DFT results

r²SCAN gives the (10-10) surface of La3CoGaS7 [P63] (ending in half a plane of Co over S, S, LaS, LaS, GaS, La, S, S, S, S, La, GaS, LaS, LaS, S, S and 2 Co) an outward shift δz of outer Co atoms with respect to mid-slab of -0.80 angstrom.
r²SCAN+rVV10 predicts that the (100) surface of cubic zinc telluride [F-43m] (top layer a half layer of Zn, then Te) has an outward shift δz of outer Zn atoms with respect to mid-slab of -1.34 angstrom.
r²SCAN gives the (103) surface of tetragonal LaScSi [I4/mmm] (top layer a half layer of Sc, then Si) an outward shift δz of outer Sc atoms with respect to mid-slab of -0.12 angstrom.
r²SCAN+rVV10 gives the (0001) surface of nevskite (BiSe) [P-3m1] (ending in Se over Bi, Se, Bi, Se and Bi) an outward shift δz of outer Se atoms with respect to mid-slab of 0.00 angstrom.